First-principles data

Eu3Ir4Ge4 (I-43m) was studied in r²SCAN, where its net spin moment equals 0.0 μB/atom.

Within HSE, Sr$_2$Mn$_2$BiAs$_3$ (#44) is found to have a mean atomic volume of 25 Å3/atom.